## gas-phase dissociation WO2(NEtMe)2 → WO(NEtMe)2 + O
r2SCAN-D4//ωB97X-D3(BJ) results
remark: not checked against measurements
bond dissociation energy at 0 K: 7.45 eV

## unimolecular decomposition of SiHCl2I(g) to SiHClI(g) and Cl(g)
ωB97M-V//ωB97X-D3(BJ) results
remark: not checked against measurements
bond dissociation energy at 0 K: 4.66 eV

## the gas-phase dissociation GaMe(NiPr2) → GaMe + NiPr2
B2GP-PLYP-D3(BJ)//ωB97X-D3(BJ) results
remark: not checked against measurements
bond dissociation energy at 0 K: 1.60 eV

## AgCl(N2) → AgCl + N2 (gas phase)
r2SCAN-D4//ωB97X-D3(BJ) results
remark: not checked against measurements
bond dissociation energy at 0 K: 0.69 eV

## SiF(OH)3 → SiF(OH)2 + OH (gas phase)
ωB97M-V//ωB97X-D3(BJ) results
remark: not checked against measurements
bond dissociation energy at 0 K: 5.92 eV

## unimolecular decomposition of GaCl2(NSi2H6)(g) to GaCl(NSi2H6)(g) and Cl(g)
ωB97M-V//ωB97X-D3(BJ) results
remark: not checked against measurements
bond dissociation energy at 0 K: 4.27 eV

## gas-phase dissociation ZrCl(NMe2) → ZrCl + NMe2
r2SCAN-D4//ωB97X-D3(BJ) results
remark: not checked against measurements; a ground state's spin is unsure
bond dissociation energy at 0 K: 3.83 eV

## dissociation of gaseous Si2H4 into two SiH2 fragments, parent molecule: disilene
r2SCAN-D4//ωB97X-D3(BJ) results
remark: not checked against measurements
bond dissociation energy at 0 K: 2.99 eV

## unimolecular decomposition of PHCl(g) to PCl(g) and H(g)
ωB97M-V//ωB97X-D3(BJ) results
remark: not checked against measurements
bond dissociation energy at 0 K: 3.08 eV

## unimolecular decomposition of IrH3(g) to IrH2(g) and H(g)
ωB97M-V//ωB97X-D3(BJ) results
remark: not checked against measurements
bond dissociation energy at 0 K: 3.10 eV

## the gas-phase dissociation GeFI2 → GeI2 + F
CCSD(T)//ωB97X-D3(BJ) results
remark: not checked against measurements
bond dissociation energy at 0 K: 3.45 eV

## the gas-phase dissociation TeBr(NH2) → Te(NH2) + Br
r2SCAN-D4//ωB97X-D3(BJ) results
remark: not checked against measurements
bond dissociation energy at 0 K: 2.33 eV

## gas-phase dissociation BH2(NMe3) → BH(NMe3) + H
r2SCAN-D4//ωB97X-D3(BJ) results
remark: not checked against measurements; a ground state's spin is unsure
bond dissociation energy at 0 K: 4.40 eV

## the gas-phase dissociation InH3(PMe3) → InH2(PMe3) + H
B2GP-PLYP-D3(BJ)//ωB97X-D3(BJ) results
remark: not checked against measurements
bond dissociation energy at 0 K: 3.05 eV

## gas-phase dissociation ScMe2(OH) → ScMe2 + OH
CCSD(T)//ωB97X-D3(BJ) results
remark: not checked against measurements
bond dissociation energy at 0 K: 5.74 eV

## Pd + O2CH dissociation channel of the isolated Pd(O2CH) molecule
CCSD(T)//ωB97X-D3(BJ) results
remark: not checked against measurements
bond dissociation energy at 0 K: 3.17 eV